First-principles data

When the (11$\bar{2}$0) face of InGa$_{2}$As$_{2}$Bi (P3m1) (6.4 Å film) is calculated with PBE, the electron affinity (EA) is 4.39 eV.
When I at the Se position (I$_\text{Se}$) (site 1 of 3) in a sheet of As$_{2}$Se$_{3}$ (16.7% I) is calculated with SCAN (remark: doubtful), the electron affinity (EA) is 4.44 eV.